| Compound | Symmetry | Case | Functional | Remark | Result |
|---|---|---|---|---|---|
| AuFe4Hf5 | P4/mmm, no. 123 | - | DFT-HSE06 | doubtful: it includes the strain energy of another functional's geometry | energy of formation 0.0 eV/atom |
| MoS2 | R-3m | - | HSE06+D3(BJ) | - | elastic constant C13 23.46 GPa; elastic constant C33 91.64 GPa; elastic constant C44 38.34 GPa; Poisson's ratio (Hill average) 0.140 |
| YZn2SrTe4 | P2/m, no. 10 | - | MACE-MPA-0 (machine-learned potential) | - | lowest optical phonon at the zone centre (negative if imaginary) -57.38 cm⁻¹ |
| TaW4ZrN6 | P-6m2 | - | DFT-PBEsol | - | density of states within about 0.4 eV of the Fermi level 0.406 states/eV per atom |
| Ti2Ir2CoCuAl2 | P-4m2 | spins up-up-down | WC | - | density of states within about 0.4 eV of the Fermi level 0.574 states/eV per atom; spin polarisation near the Fermi level 6.34 %; largest spin moment on one atom 1.004 μB; energy relative to the parallel start 20.16 meV per Co atom |
| Al3Tl2In2Sb7 | R3m, no. 160 | - | DFT-r2SCAN | - | energy of formation -0.1 eV/atom |
| C16H8Br2As2O2 | P2_1/c, no. 14 | - | r2SCAN+D3(BJ) | doubtful: the cells may differ in a second way, such as a distortion that only some of them made, so their differences needn't come from the stated change | energy of formation 0.0 eV/atom |
| SbGaNAs | Pmm2, no. 25 | - | SCAN+rVV10 | doubtful: it includes the strain energy of another functional's geometry | energy of formation 0.2 eV/atom |
| Ga2PdCaGe | I4mm, no. 107 | - | optB88-vdW | - | energy of formation -0.6 eV/atom |
| C10H24N2NiO6 | C2, no. 5 | - | vdW-DF-cx | - | net moment 0.0 μB/atom |
| Cu2AuLa | Amm2, no. 38 | - | SevenNet-l3i5 (machine-learned potential) | without LO-TO splitting | top optical phonon 161 cm-1 |
| In5AgY6 | Cmmm, no. 65 | uniaxial [001] strain of +0.8% | DFT-PBEsol | - | volume 25 Å³/atom |
| Hf2SnPb3O9 | P4/mmm, no. 123 | P = 1.5 GPa | SCAN | - | calculated band gap 2.8 eV |
| Pt2Se3 | R-3m, no. 166 | -3% (0001) biaxial strain, out-of-plane dimension fixed | BEEF-vdW | - | density of states within about 0.2 eV of the Fermi level 0.271 states/eV per atom; energy relative to the unstrained cell 24.12 meV/atom; mean in-plane stress, positive in tension -6.127 GPa |
| C6N6Se3 | P2_1/m, no. 11 | - | DFT (LDA) | doubtful | mean electron mass 1.69 m_e |
| AuPd2Te6 | P-31c, no. 163 | - | SevenNet-l3i5 (machine-learned potential) | - | transverse speed of sound in a polycrystal 1.405 km/s; elastic Debye temperature 158.9 K |